Relaxed structures from a DFT study of Ti substituting for Ni at the coincidence interface of NiAl(110) with Ta-terminated WC-type TaN(0001)

They can include metastable forms and reference structures, such as a clean host or a free molecule. Learned potentials proposed many of the starting structures, and made any amorphous part.

A periodic cell (Al78N60Ni77Ta80Ti), relaxed in r2SCAN with the first 66 atoms held:
296
Lattice="-8.5906 8.0993 0 -5.7271 -12.149 0 -0.0582 0.4346 23.472" pbc="T T T"
Ni -6.718 -8.091 0.208
Ni -8.602 -3.862 0.227
Ni -9.191 -7.837 0.317
Ni -6.102 -4.305 0.259
Ni -3.56 -4.176 0.258
Ni -12.082 -3.805 0.308
Ni -11.728 -0.152 0.332
Ni -0.564 -0.095 0.284
Ni -8.913 0.208 0.302
Ni -9.167 4.173 0.252
Ni -5.968 4.305 0.345
Al -4.942 -9.923 0.364
Al -4.818 -6.424 0.356
Al -10.448 -5.653 0.384
Al -2.179 -2.166 0.442
Al -10.343 -2.115 0.378
Al -7.555 -1.764 0.414
Al -1.997 1.885 0.4
Al -10.459 2.085 0.374
Al -7.443 2.376 0.408
Al -7.668 6.096 0.378
Al -4.993 -2.033 0.492
Ni -3.462 -0.178 0.512
Ni -6.156 0.343 0.475
Al -4.598 2.141 0.517
Al -7.687 -6.005 0.758
N -4.347 -6.405 20.047
N -5.057 -9.253 20.054
N -7.192 -7.238 20.104
N -9.377 -5.212 20.108
N -6.496 -4.389 20.088
N -3.619 -3.574 20.053
N -11.529 -3.186 20.069
N -8.662 -2.391 20.101
N -5.774 -1.571 20.094
N -2.891 -0.736 20.09
N -10.801 -0.348 20.075
N -7.946 0.446 20.101
N -5.075 1.257 20.11
N -2.199 2.089 20.079
N -10.095 2.502 20.054
N -7.24 3.281 20.074
N -4.354 4.089 20.077
N -9.35 5.323 20.077
N -6.504 6.116 20.08
N -8.64 8.171 20.066
Ta -6.258 -10.439 21.516
Ta -8.389 -8.433 21.543
Ta -5.473 -7.631 21.539
Ta -10.57 -6.49 21.504
Ta -4.807 -4.744 21.475
Ta -12.706 -4.4 21.525
Ta -6.971 -2.798 21.55
Ta -4.045 -1.955 21.532
Ta -12.017 -1.556 21.528
Ta -1.183 -1.141 21.531
Ta -9.159 -0.771 21.541
Ta -11.3 1.288 21.519
Ta -8.502 2.066 21.524
Ta -5.632 2.887 21.543
Ta -10.563 4.123 21.522
Ta -7.689 4.861 21.549
Ta -7.681 -5.612 21.599
Ta -9.924 -3.611 21.555
Ta -6.274 0.002 21.598
Ta -3.388 0.92 21.597
Ni -3.391 -6.107 2.344
Ni -11.935 -1.97 2.335
Ni -6.309 -10.116 2.403
Al -4.831 -8.119 2.389
Ni -11.893 -5.942 2.377
Al -4.826 -4.054 2.407
Al -13.415 -3.993 2.357
Al -1.986 -4.041 2.365
Al -10.456 -3.925 2.404
Ni -8.975 -1.926 2.424
Al -1.966 -0.014 2.428
Al -10.444 0.053 2.368
Al -7.618 0.132 2.445
Ni -9.032 2.124 2.367
Al -7.619 4.181 2.37
Ni -9.136 6.113 2.379
Al -7.712 -8.075 2.469
Ni -6.18 -6.075 2.539
Al -7.603 -3.97 2.472
Ni -3.477 -2.013 2.505
Ni -6.241 -1.931 2.54
Al -4.821 0.066 2.514
Ni -3.348 2.043 2.522
Ni -6.165 2.145 2.484
Al -4.765 4.15 2.451
Ni -9.144 -5.994 2.58
Al -4.794 -10.067 4.384
Ni -11.951 -3.96 4.381
Ni -3.395 -3.972 4.411
Al -10.499 -1.967 4.408
Al -1.949 -1.973 4.442
Ni -11.923 0.043 4.371
Ni -0.507 0.042 4.418
Ni -9.076 0.068 4.448
Al -10.522 2.089 4.388
Al -7.675 2.107 4.449
Ni -9.102 4.126 4.355
Ni -6.222 4.104 4.432
Al -7.652 6.142 4.399
Al -7.662 -10.072 4.475
Ni -9.116 -8.033 4.517
Ni -6.238 -8.04 4.452
Al -10.56 -6.001 4.52
Al -7.666 -6.024 4.523
Al -4.768 -6.035 4.463
Ni -9.08 -4.006 4.487
Ni -6.233 -4.026 4.485
Al -7.664 -1.971 4.521
Al -4.84 -1.963 4.536
Ni -3.39 0.043 4.501
Ni -6.256 0.082 4.53
Al -4.803 2.087 4.513
Ni -6.205 -10.035 6.419
Al -4.762 -8.032 6.417
Ni -3.361 -5.977 6.437
Al -13.39 -3.986 6.408
Al -1.945 -3.973 6.405
Ni -11.943 -1.977 6.409
Al -10.533 0.058 6.428
Al -1.938 0.079 6.448
Al -7.675 4.104 6.407
Ni -9.084 6.14 6.437
Al -7.666 -8.021 6.51
Ni -12.004 -6.012 6.516
Ni -6.217 -6.03 6.525
Al -10.546 -4.011 6.48
Al -7.675 -3.995 6.543
Al -4.837 -3.967 6.464
Ni -9.123 -1.984 6.502
Ni -3.369 -1.934 6.509
Al -7.703 0.05 6.534
Al -4.818 0.064 6.542
Ni -9.127 2.091 6.457
Ni -6.279 2.059 6.499
Ni -3.374 2.111 6.491
Al -4.832 4.112 6.528
Ni -9.11 -6.032 6.575
Ni -6.272 -1.951 6.577
Al -7.598 -10.002 8.442
Ni -3.431 -3.938 8.378
Al -13.368 -1.965 8.422
Ni -11.938 0.025 8.426
Ni -0.51 0.087 8.401
Ni -9.083 4.091 8.363
Ni -6.139 -7.988 8.456
Al -10.6 -6.058 8.545
Al -4.767 -5.968 8.507
Ni -12.052 -4.046 8.467
Al -10.56 -2.046 8.505
Al -1.9 -1.922 8.473
Ni -9.206 0.008 8.517
Ni -3.295 0.136 8.53
Al -7.759 2.02 8.533
Al -10.586 2.06 8.471
Al -4.851 2.074 8.467
Ni -6.352 4.044 8.506
Al -7.723 6.097 8.521
Ni -9.11 -8.026 8.621
Al -7.636 -5.974 8.575
Ni -9.15 -4.029 8.563
Ni -6.205 -3.93 8.576
Al -7.724 -1.977 8.593
Al -4.775 -1.886 8.562
Ni -6.281 0.055 8.613
Al -10.575 4.11 10.184
Ni -6.15 -9.818 10.417
Al -4.602 -7.987 10.463
Al -10.744 -4.253 10.523
Al -13.619 -3.991 10.462
Ni -12.01 -2.218 10.459
Al -10.608 -0.134 10.547
Al -7.36 -7.744 10.6
Ni -6.012 -5.793 10.611
Ni -3.504 -5.793 10.645
Al -7.724 -4.028 10.58
Al -4.777 -3.621 10.573
Al -4.664 -0.09 10.601
Al -7.853 0.191 10.58
Al -1.875 0.209 10.555
Ni -6.116 1.935 10.555
Al -7.817 3.771 10.555
Al -5.083 4.282 10.554
Ni -9.111 -6.069 10.673
Ni -9.195 -2.12 10.671
Ni -2.967 -1.889 10.69
Ni -6.394 -1.759 10.652
Ni -9.611 2.025 10.75
Ti -3.381 2.349 10.707
Ni -9.083 5.905 10.658
Ni -6.596 6.077 10.702
Ta -6.291 -10.516 12.823
Ta -11.981 -1.501 12.833
Ta -10.527 4.101 12.824
Ta -8.428 -8.437 12.946
Ta -5.593 -7.619 12.909
Ta -10.547 -6.38 12.897
Ta -7.66 -5.652 12.898
Ta -4.822 -4.865 12.934
Ta -12.627 -4.375 12.892
Ta -9.771 -3.552 12.903
Ta -6.97 -2.777 12.903
Ta -4.177 -2.008 12.88
Ta -1.225 -1.198 12.894
Ta -9.11 -0.718 12.91
Ta -6.272 0.072 12.892
Ta -3.362 0.804 12.918
Ta -11.235 1.284 12.882
Ta -8.316 2.091 12.877
Ta -5.544 2.9 12.9
Ta -7.647 4.976 12.929
N -5.064 -9.266 14.327
N -3.633 -3.596 14.33
N -11.472 -3.158 14.34
N -10.776 -0.338 14.348
N -10.041 2.483 14.321
N -9.339 5.323 14.341
N -8.627 8.15 14.332
N -7.207 -7.23 14.383
N -4.336 -6.434 14.363
N -9.335 -5.199 14.353
N -6.49 -4.405 14.361
N -8.629 -2.355 14.364
N -5.788 -1.565 14.356
N -2.911 -0.793 14.352
N -7.903 0.467 14.365
N -5.052 1.276 14.352
N -2.198 2.067 14.352
N -7.187 3.312 14.367
N -4.355 4.122 14.367
N -6.467 6.15 14.36
Ta -10.542 4.106 15.744
Ta -6.249 -10.476 15.754
Ta -8.401 -8.45 15.789
Ta -5.535 -7.644 15.773
Ta -10.542 -6.414 15.782
Ta -7.685 -5.609 15.788
Ta -4.818 -4.804 15.776
Ta -12.689 -4.385 15.765
Ta -9.827 -3.578 15.777
Ta -6.967 -2.777 15.784
Ta -4.104 -1.973 15.769
Ta -11.978 -1.558 15.753
Ta -1.238 -1.159 15.766
Ta -9.111 -0.745 15.781
Ta -6.248 0.059 15.781
Ta -3.388 0.859 15.784
Ta -11.257 1.275 15.763
Ta -8.393 2.089 15.772
Ta -5.534 2.895 15.783
Ta -7.679 4.922 15.78
N -5.059 -9.259 17.203
N -7.209 -7.23 17.227
N -4.343 -6.425 17.207
N -9.352 -5.205 17.227
N -6.498 -4.399 17.224
N -3.622 -3.584 17.203
N -11.501 -3.179 17.21
N -8.639 -2.371 17.226
N -5.775 -1.562 17.224
N -2.91 -0.753 17.218
N -10.786 -0.347 17.209
N -7.92 0.461 17.223
N -5.059 1.267 17.229
N -2.197 2.078 17.219
N -10.069 2.491 17.201
N -7.207 3.294 17.221
N -4.346 4.102 17.225
N -9.355 5.322 17.207
N -6.49 6.135 17.216
N -8.637 8.159 17.205
Ta -6.255 -10.467 18.645
Ta -4.825 -4.796 18.64
Ta -12.7 -4.398 18.649
Ta -11.984 -1.56 18.646
Ta -11.269 1.277 18.643
Ta -10.549 4.115 18.638
Ta -8.404 -8.447 18.666
Ta -5.54 -7.63 18.651
Ta -10.553 -6.427 18.659
Ta -7.69 -5.612 18.685
Ta -9.839 -3.591 18.667
Ta -6.977 -2.777 18.67
Ta -4.105 -1.958 18.658
Ta -1.241 -1.151 18.654
Ta -9.123 -0.757 18.664
Ta -6.256 0.052 18.679
Ta -3.392 0.868 18.675
Ta -8.408 2.077 18.655
Ta -5.544 2.881 18.669
Ta -7.69 4.916 18.657

A periodic cell (Al78N60Ni77Ta80Ti), relaxed in r2SCAN with the first 66 atoms held:
296
Lattice="-8.5906 8.0993 0 -5.7271 -12.149 0 -0.0582 0.4346 23.472" pbc="T T T"
Ni -6.718 -8.091 0.208
Ni -8.602 -3.862 0.227
Ni -9.191 -7.837 0.317
Ni -6.102 -4.305 0.259
Ni -3.56 -4.176 0.258
Ni -12.082 -3.805 0.308
Ni -11.728 -0.152 0.332
Ni -0.564 -0.095 0.284
Ni -8.913 0.208 0.302
Ni -9.167 4.173 0.252
Ni -5.968 4.305 0.345
Al -4.942 -9.923 0.364
Al -4.818 -6.424 0.356
Al -10.448 -5.653 0.384
Al -2.179 -2.166 0.442
Al -10.343 -2.115 0.378
Al -7.555 -1.764 0.414
Al -1.997 1.885 0.4
Al -10.459 2.085 0.374
Al -7.443 2.376 0.408
Al -7.668 6.096 0.378
Al -4.993 -2.033 0.492
Ni -3.462 -0.178 0.512
Ni -6.156 0.343 0.475
Al -4.598 2.141 0.517
Al -7.687 -6.005 0.758
N -4.347 -6.405 20.047
N -5.057 -9.253 20.054
N -7.192 -7.238 20.104
N -9.377 -5.212 20.108
N -6.496 -4.389 20.088
N -3.619 -3.574 20.053
N -11.529 -3.186 20.069
N -8.662 -2.391 20.101
N -5.774 -1.571 20.094
N -2.891 -0.736 20.09
N -10.801 -0.348 20.075
N -7.946 0.446 20.101
N -5.075 1.257 20.11
N -2.199 2.089 20.079
N -10.095 2.502 20.054
N -7.24 3.281 20.074
N -4.354 4.089 20.077
N -9.35 5.323 20.077
N -6.504 6.116 20.08
N -8.64 8.171 20.066
Ta -6.258 -10.439 21.516
Ta -8.389 -8.433 21.543
Ta -5.473 -7.631 21.539
Ta -10.57 -6.49 21.504
Ta -4.807 -4.744 21.475
Ta -12.706 -4.4 21.525
Ta -6.971 -2.798 21.55
Ta -4.045 -1.955 21.532
Ta -12.017 -1.556 21.528
Ta -1.183 -1.141 21.531
Ta -9.159 -0.771 21.541
Ta -11.3 1.288 21.519
Ta -8.502 2.066 21.524
Ta -5.632 2.887 21.543
Ta -10.563 4.123 21.522
Ta -7.689 4.861 21.549
Ta -7.681 -5.612 21.599
Ta -9.924 -3.611 21.555
Ta -6.274 0.002 21.598
Ta -3.388 0.92 21.597
Ni -3.372 -6.1 2.347
Ni -11.926 -1.967 2.333
Ni -6.299 -10.106 2.401
Al -4.812 -8.11 2.393
Ni -11.877 -5.934 2.378
Al -13.401 -3.985 2.354
Al -4.798 -4.047 2.407
Al -1.954 -4.037 2.368
Al -10.437 -3.917 2.398
Ni -8.957 -1.919 2.424
Al -1.947 -0.007 2.421
Al -10.428 0.06 2.369
Al -7.595 0.138 2.445
Ni -9.006 2.129 2.37
Al -7.592 4.185 2.373
Ni -9.114 6.121 2.376
Al -7.693 -8.061 2.476
Ni -6.16 -6.063 2.537
Al -7.577 -3.96 2.464
Ni -3.445 -2.004 2.503
Ni -6.213 -1.924 2.533
Al -4.794 0.077 2.512
Ni -6.139 2.145 2.491
Ni -3.326 2.057 2.516
Al -4.746 4.16 2.455
Ni -9.124 -5.98 2.586
Ni -3.336 -3.961 4.408
Ni -11.932 -3.944 4.372
Al -1.899 -1.964 4.442
Al -13.373 -1.95 4.379
Al -10.474 -1.947 4.395
Ni -11.9 0.057 4.383
Ni -9.033 0.083 4.442
Ni -0.484 0.056 4.404
Al -10.474 2.098 4.388
Ni -9.042 4.135 4.362
Ni -6.182 4.119 4.443
Al -7.617 6.155 4.404
Al -7.639 -10.049 4.479
Ni -9.088 -8 4.528
Ni -6.216 -8.018 4.458
Al -10.53 -5.98 4.523
Al -7.636 -5.999 4.525
Al -4.733 -6.017 4.46
Ni -9.05 -3.975 4.477
Ni -6.194 -4.007 4.478
Al -7.62 -1.951 4.502
Al -4.782 -1.951 4.516
Ni -6.2 0.094 4.527
Ni -3.342 0.058 4.498
Al -7.62 2.118 4.469
Al -4.76 2.107 4.527
Ni -6.192 -10.007 6.427
Al -4.737 -8.002 6.426
Ni -3.297 -5.962 6.425
Al -13.365 -3.956 6.398
Al -4.76 -3.955 6.439
Ni -11.929 -1.947 6.38
Al -10.483 0.078 6.418
Al -10.446 4.135 6.405
Al -7.59 4.119 6.441
Ni -9.021 6.156 6.446
Al -7.622 -7.993 6.518
Ni -11.95 -5.964 6.523
Ni -6.173 -5.989 6.524
Al -10.501 -3.981 6.468
Al -7.628 -3.975 6.528
Ni -9.065 -1.966 6.464
Ni -6.183 -1.93 6.52
Ni -3.3 -1.941 6.49
Al -7.63 0.075 6.522
Al -4.745 0.087 6.548
Al -1.888 0.096 6.454
Ni -9.054 2.088 6.476
Ni -3.321 2.127 6.517
Ni -9.08 -5.987 6.584
Ni -6.186 2.08 6.55
Al -4.785 4.134 6.553
Ni -12.008 -3.979 8.426
Ni -3.327 -3.934 8.355
Al -10.554 -1.983 8.397
Al -13.363 -1.906 8.408
Ni -11.887 0.083 8.424
Ni -0.459 0.138 8.406
Ni -8.98 4.106 8.385
Al -7.581 -9.956 8.52
Ni -6.111 -7.935 8.494
Al -4.691 -5.952 8.475
Ni -6.098 -3.937 8.514
Al -7.586 -1.947 8.477
Al -4.69 -1.881 8.542
Al -1.82 -1.893 8.482
Ni -9.127 0.01 8.515
Ni -3.223 0.129 8.524
Al -10.497 2.09 8.457
Al -7.642 6.122 8.543
Ni -9.031 -7.975 8.577
Al -10.555 -6.03 8.58
Al -7.594 -5.942 8.567
Ni -9.096 -3.98 8.603
Ni -6.19 0.084 8.604
Al -7.662 2.036 8.551
Al -4.701 2.102 8.587
Ni -6.226 4.048 8.604
Al -10.47 4.175 10.183
Ni -11.978 -2.143 10.366
Ni -6.099 -9.767 10.48
Al -4.538 -7.982 10.486
Al -13.579 -3.978 10.454
Al -4.606 -3.664 10.531
Al -1.835 0.279 10.54
Al -7.467 -7.734 10.559
Ni -5.849 -5.941 10.592
Ni -3.361 -5.801 10.552
Al -10.898 -4.25 10.602
Al -7.343 -4.149 10.583
Ni -6.318 -1.82 10.597
Al -4.636 -0.067 10.57
Al -10.556 -0.049 10.557
Al -7.805 0.24 10.595
Ni -6 1.895 10.621
Al -7.657 3.73 10.596
Al -4.701 4.157 10.591
Ni -9.152 -5.821 10.694
Ti -9.086 -2.244 10.672
Ni -2.91 -1.818 10.707
Ni -9.533 2.101 10.733
Ni -3.167 2.268 10.666
Ni -8.961 5.909 10.706
Ni -6.452 5.92 10.727
Ta -6.305 -10.525 12.832
Ta -11.986 -1.512 12.805
Ta -10.579 4.108 12.819
Ta -8.504 -8.466 12.922
Ta -5.658 -7.652 12.894
Ta -10.567 -6.409 12.914
Ta -7.696 -5.668 12.897
Ta -4.887 -4.861 12.904
Ta -12.673 -4.41 12.906
Ta -9.788 -3.583 12.936
Ta -7.015 -2.777 12.915
Ta -4.206 -2.001 12.868
Ta -1.266 -1.187 12.885
Ta -9.131 -0.692 12.928
Ta -6.29 0.054 12.894
Ta -3.441 0.849 12.892
Ta -11.288 1.302 12.875
Ta -8.34 2.103 12.894
Ta -5.57 2.913 12.908
Ta -7.685 4.966 12.96
N -5.088 -9.274 14.314
N -4.373 -6.44 14.346
N -3.665 -3.593 14.316
N -11.505 -3.165 14.338
N -2.946 -0.771 14.331
N -10.817 -0.34 14.339
N -2.233 2.065 14.341
N -10.069 2.484 14.317
N -9.375 5.327 14.342
N -8.658 8.145 14.335
N -7.246 -7.253 14.373
N -9.354 -5.227 14.375
N -6.522 -4.412 14.363
N -8.654 -2.357 14.383
N -5.81 -1.569 14.363
N -7.919 0.471 14.382
N -5.08 1.27 14.355
N -7.213 3.315 14.387
N -4.372 4.115 14.385
N -6.492 6.137 14.378
Ta -12 -1.562 15.745
Ta -10.568 4.106 15.741
Ta -6.271 -10.479 15.751
Ta -8.421 -8.457 15.786
Ta -5.557 -7.648 15.764
Ta -10.561 -6.42 15.794
Ta -7.703 -5.617 15.789
Ta -4.841 -4.808 15.764
Ta -12.71 -4.389 15.769
Ta -9.846 -3.583 15.787
Ta -6.988 -2.78 15.791
Ta -4.126 -1.973 15.763
Ta -1.265 -1.159 15.764
Ta -9.132 -0.747 15.788
Ta -6.268 0.057 15.785
Ta -3.409 0.859 15.775
Ta -11.282 1.273 15.756
Ta -8.415 2.088 15.778
Ta -5.553 2.892 15.79
Ta -7.702 4.921 15.792
N -5.073 -9.261 17.198
N -7.222 -7.235 17.226
N -4.359 -6.426 17.2
N -9.364 -5.21 17.233
N -6.511 -4.403 17.225
N -3.639 -3.585 17.199
N -11.517 -3.18 17.211
N -8.654 -2.373 17.231
N -5.789 -1.564 17.226
N -2.926 -0.753 17.215
N -10.804 -0.348 17.207
N -7.934 0.459 17.228
N -5.072 1.265 17.231
N -2.21 2.075 17.216
N -10.087 2.49 17.2
N -7.221 3.292 17.228
N -4.358 4.097 17.23
N -9.374 5.322 17.208
N -6.505 6.133 17.223
N -8.652 8.158 17.203
Ta -6.263 -10.468 18.643
Ta -5.547 -7.632 18.648
Ta -4.833 -4.797 18.637
Ta -11.992 -1.56 18.644
Ta -11.277 1.276 18.64
Ta -10.559 4.115 18.637
Ta -8.411 -8.449 18.666
Ta -10.56 -6.429 18.663
Ta -7.696 -5.615 18.685
Ta -12.708 -4.399 18.65
Ta -9.846 -3.592 18.669
Ta -6.984 -2.778 18.672
Ta -4.113 -1.959 18.656
Ta -1.25 -1.151 18.653
Ta -9.131 -0.758 18.666
Ta -6.264 0.051 18.681
Ta -3.399 0.867 18.674
Ta -8.417 2.076 18.657
Ta -5.551 2.879 18.672
Ta -7.699 4.915 18.661

A periodic cell (Al78N60Ni77Ta80Ti), relaxed in r2SCAN with the first 66 atoms held:
296
Lattice="-8.5906 8.0993 0 -5.7271 -12.149 0 -0.0582 0.4346 23.472" pbc="T T T"
Ni -6.718 -8.091 0.208
Ni -8.602 -3.862 0.227
Ni -9.191 -7.837 0.317
Ni -6.102 -4.305 0.259
Ni -3.56 -4.176 0.258
Ni -12.082 -3.805 0.308
Ni -11.728 -0.152 0.332
Ni -0.564 -0.095 0.284
Ni -8.913 0.208 0.302
Ni -9.167 4.173 0.252
Ni -5.968 4.305 0.345
Al -4.942 -9.923 0.364
Al -4.818 -6.424 0.356
Al -10.448 -5.653 0.384
Al -2.179 -2.166 0.442
Al -10.343 -2.115 0.378
Al -7.555 -1.764 0.414
Al -1.997 1.885 0.4
Al -10.459 2.085 0.374
Al -7.443 2.376 0.408
Al -7.668 6.096 0.378
Al -4.993 -2.033 0.492
Ni -3.462 -0.178 0.512
Ni -6.156 0.343 0.475
Al -4.598 2.141 0.517
Al -7.687 -6.005 0.758
N -4.347 -6.405 20.047
N -5.057 -9.253 20.054
N -7.192 -7.238 20.104
N -9.377 -5.212 20.108
N -6.496 -4.389 20.088
N -3.619 -3.574 20.053
N -11.529 -3.186 20.069
N -8.662 -2.391 20.101
N -5.774 -1.571 20.094
N -2.891 -0.736 20.09
N -10.801 -0.348 20.075
N -7.946 0.446 20.101
N -5.075 1.257 20.11
N -2.199 2.089 20.079
N -10.095 2.502 20.054
N -7.24 3.281 20.074
N -4.354 4.089 20.077
N -9.35 5.323 20.077
N -6.504 6.116 20.08
N -8.64 8.171 20.066
Ta -6.258 -10.439 21.516
Ta -8.389 -8.433 21.543
Ta -5.473 -7.631 21.539
Ta -10.57 -6.49 21.504
Ta -4.807 -4.744 21.475
Ta -12.706 -4.4 21.525
Ta -6.971 -2.798 21.55
Ta -4.045 -1.955 21.532
Ta -12.017 -1.556 21.528
Ta -1.183 -1.141 21.531
Ta -9.159 -0.771 21.541
Ta -11.3 1.288 21.519
Ta -8.502 2.066 21.524
Ta -5.632 2.887 21.543
Ta -10.563 4.123 21.522
Ta -7.689 4.861 21.549
Ta -7.681 -5.612 21.599
Ta -9.924 -3.611 21.555
Ta -6.274 0.002 21.598
Ta -3.388 0.92 21.597
Ni -3.376 -6.092 2.345
Ni -11.925 -1.963 2.337
Ni -6.304 -10.1 2.405
Al -4.811 -8.108 2.389
Ni -11.886 -5.926 2.372
Al -13.41 -3.978 2.353
Al -4.802 -4.04 2.406
Al -1.966 -4.031 2.373
Al -10.441 -3.912 2.395
Ni -8.959 -1.918 2.425
Al -1.959 0.003 2.423
Al -10.431 0.065 2.371
Ni -9.019 2.134 2.381
Al -7.604 4.189 2.379
Ni -9.127 6.124 2.371
Al -7.695 -8.056 2.471
Ni -6.155 -6.059 2.531
Al -7.577 -3.953 2.459
Ni -3.46 -1.997 2.505
Ni -6.219 -1.914 2.533
Al -7.602 0.147 2.451
Al -4.803 0.089 2.516
Ni -3.337 2.073 2.522
Ni -6.149 2.159 2.496
Al -4.755 4.168 2.452
Ni -9.127 -5.974 2.571
Al -4.783 -10.04 4.384
Ni -6.212 -8.012 4.446
Ni -11.936 -3.928 4.367
Ni -3.367 -3.946 4.421
Al -1.932 -1.951 4.434
Al -10.477 -1.936 4.404
Ni -11.904 0.067 4.379
Ni -0.502 0.069 4.406
Al -10.495 2.113 4.399
Ni -9.071 4.15 4.379
Al -7.634 6.169 4.386
Al -7.649 -10.04 4.477
Ni -9.093 -7.995 4.512
Al -10.526 -5.964 4.498
Al -7.635 -5.989 4.507
Al -4.74 -6.007 4.462
Ni -9.046 -3.964 4.461
Ni -6.197 -3.993 4.472
Al -7.626 -1.931 4.509
Al -4.811 -1.931 4.531
Ni -9.047 0.096 4.453
Ni -6.215 0.12 4.538
Ni -3.365 0.072 4.504
Al -7.637 2.138 4.474
Al -4.77 2.123 4.532
Ni -6.19 4.14 4.457
Ni -6.204 -9.992 6.423
Al -4.745 -7.99 6.42
Ni -3.329 -5.941 6.448
Al -13.382 -3.94 6.384
Ni -11.93 -1.946 6.406
Al -10.497 0.101 6.429
Al -7.611 4.14 6.446
Al -10.491 4.159 6.434
Ni -9.063 6.167 6.401
Al -7.624 -7.977 6.496
Ni -9.071 -5.971 6.542
Ni -6.188 -5.98 6.511
Ni -11.947 -5.949 6.455
Al -10.503 -3.954 6.453
Al -7.625 -3.944 6.51
Al -4.802 -3.931 6.463
Ni -9.069 -1.932 6.478
Ni -3.341 -1.919 6.494
Al -7.654 0.106 6.534
Al -1.911 0.112 6.455
Ni -9.085 2.141 6.477
Ni -3.322 2.151 6.524
Al -4.789 4.153 6.55
Ni -6.221 -1.896 6.569
Al -4.767 0.113 6.56
Ni -6.2 2.12 6.565
Ni -12.036 -3.976 8.423
Ni -3.4 -3.888 8.392
Al -13.378 -1.885 8.403
Ni -11.908 0.086 8.416
Ni -0.483 0.154 8.405
Ni -8.995 4.14 8.415
Al -7.699 6.175 8.398
Al -7.575 -9.944 8.525
Ni -9.004 -7.968 8.538
Ni -6.129 -7.916 8.475
Al -10.514 -5.991 8.511
Al -4.741 -5.91 8.5
Ni -9.059 -3.932 8.5
Al -10.508 -1.96 8.45
Al -1.86 -1.877 8.469
Ni -9.153 0.085 8.521
Ni -3.234 0.155 8.542
Al -10.546 2.127 8.484
Al -7.682 2.072 8.532
Al -7.608 -5.905 8.57
Ni -6.177 -3.874 8.565
Al -7.671 -1.901 8.578
Al -4.737 -1.839 8.565
Ni -6.228 0.117 8.611
Al -4.704 2.118 8.579
Ni -6.235 4.076 8.667
Al -10.529 4.206 10.201
Ni -11.994 -2.028 10.346
Al -10.672 -3.983 10.387
Ni -6.089 -9.71 10.51
Al -4.577 -7.877 10.456
Al -13.547 -3.848 10.456
Al -10.575 -0.069 10.535
Al -1.811 0.261 10.549
Al -7.46 -7.71 10.559
Ni -5.986 -5.785 10.6
Ni -3.471 -5.71 10.626
Al -7.68 -3.988 10.57
Al -4.754 -3.584 10.571
Ni -9.137 -2.046 10.645
Al -4.652 -0.031 10.577
Al -7.827 0.274 10.59
Ni -6.019 1.941 10.604
Al -7.799 3.671 10.642
Al -4.574 4.086 10.586
Ni -8.983 5.99 10.621
Ni -9.227 -5.876 10.687
Ni -2.947 -1.8 10.699
Ni -6.388 -1.724 10.662
Ni -3.133 2.231 10.669
Ti -6.431 5.975 10.714
Ni -9.636 2.089 10.778
Ta -6.297 -10.528 12.844
Ta -11.997 -1.522 12.809
Ta -10.567 4.096 12.833
Ta -8.47 -8.472 12.93
Ta -5.635 -7.65 12.89
Ta -10.535 -6.428 12.932
Ta -7.68 -5.667 12.885
Ta -4.852 -4.868 12.92
Ta -12.647 -4.405 12.895
Ta -9.79 -3.599 12.883
Ta -6.981 -2.777 12.906
Ta -4.195 -1.985 12.873
Ta -1.252 -1.196 12.882
Ta -9.118 -0.732 12.902
Ta -6.28 0.075 12.902
Ta -3.431 0.851 12.895
Ta -11.262 1.276 12.879
Ta -8.352 2.07 12.911
Ta -5.579 2.942 12.891
Ta -7.692 4.956 12.98
N -5.078 -9.277 14.318
N -4.36 -6.443 14.348
N -3.658 -3.595 14.322
N -11.484 -3.175 14.335
N -2.94 -0.772 14.332
N -10.797 -0.351 14.336
N -10.065 2.474 14.324
N -8.653 8.141 14.339
N -7.235 -7.25 14.368
N -9.338 -5.21 14.362
N -6.506 -4.415 14.355
N -8.644 -2.368 14.351
N -5.804 -1.567 14.359
N -7.921 0.457 14.377
N -5.073 1.275 14.354
N -2.221 2.061 14.35
N -7.208 3.301 14.394
N -4.359 4.108 14.39
N -9.377 5.325 14.355
N -6.486 6.135 14.391
Ta -11.989 -1.568 15.743
Ta -10.563 4.103 15.747
Ta -6.263 -10.482 15.755
Ta -8.413 -8.457 15.788
Ta -5.549 -7.651 15.763
Ta -10.556 -6.42 15.797
Ta -7.695 -5.617 15.783
Ta -4.834 -4.81 15.769
Ta -12.703 -4.393 15.773
Ta -9.838 -3.585 15.772
Ta -6.98 -2.783 15.782
Ta -4.12 -1.974 15.765
Ta -1.26 -1.16 15.766
Ta -9.127 -0.755 15.777
Ta -6.263 0.054 15.786
Ta -3.403 0.859 15.776
Ta -11.275 1.266 15.758
Ta -8.41 2.081 15.783
Ta -5.547 2.888 15.79
Ta -7.697 4.917 15.799
N -5.067 -9.263 17.199
N -7.217 -7.235 17.224
N -4.354 -6.429 17.201
N -9.358 -5.209 17.228
N -6.507 -4.403 17.222
N -3.635 -3.586 17.201
N -11.509 -3.182 17.209
N -8.649 -2.377 17.223
N -5.785 -1.566 17.224
N -2.923 -0.753 17.216
N -10.797 -0.353 17.206
N -7.932 0.454 17.226
N -5.068 1.264 17.231
N -2.205 2.074 17.218
N -10.084 2.486 17.203
N -7.217 3.288 17.23
N -4.354 4.096 17.231
N -9.371 5.32 17.211
N -6.5 6.132 17.225
N -8.648 8.155 17.205
Ta -6.26 -10.468 18.644
Ta -5.545 -7.633 18.648
Ta -4.831 -4.798 18.638
Ta -11.989 -1.562 18.643
Ta -11.275 1.274 18.641
Ta -10.557 4.113 18.639
Ta -8.408 -8.45 18.666
Ta -10.557 -6.429 18.663
Ta -7.694 -5.615 18.684
Ta -12.705 -4.399 18.65
Ta -9.843 -3.593 18.666
Ta -6.982 -2.779 18.669
Ta -4.111 -1.96 18.657
Ta -1.248 -1.152 18.654
Ta -9.128 -0.76 18.663
Ta -6.262 0.049 18.68
Ta -3.397 0.866 18.675
Ta -8.415 2.074 18.659
Ta -5.549 2.878 18.672
Ta -7.697 4.914 18.662
